First-principles data

## monoclinic Se2 Sn1 Te2 V1 (space group P2/m, monoclinic)
HSE06+D3(BJ) results
remark: not the ground state; doubtful
volume per atom: 24.7 Å³/atom